DFT results

Within r2SCAN meta-GGA, Li3GaH6 (C2/m, No. 12) is found to have an average electron effective mass of 0.49 m0.

Within r²SCAN+D3(BJ), C8H8OSe2 (P-1, No. 2) (remark: doubtful: two programs disagree under rVV10) is found to have an average electron effective mass of 5.21 m0.

Within HSE06+D3(BJ), C2H12F6N2Si (bis(methylammonium) hexafluorosilicate) (C2/c, No. 15) is found to have an average electron effective mass of 1.01 m0.

Within r²SCAN+D3(BJ), C8H4N2S2 (P21/c, No. 14) (remark: doubtful) is found to have an average electron effective mass of 6.23 m0.

C2H6Mg (P21/c, No. 14) was studied in rVV10, where its average electron effective mass equals 0.47 m0.

Within r2SCAN meta-GGA, Mg5PbSSe5 (R3, No. 146) is found to have an average electron effective mass of 0.33 m0.

Within r2SCAN meta-GGA, ordered Ta1.5Nb0.5O3 (P-1, No. 2) (remark: doubtful) is found to have an average electron effective mass of 2.25 m0.

Ca3P2O8 (Cmce) was studied in GGA-PBEsol, where its average electron effective mass equals 0.79 m0.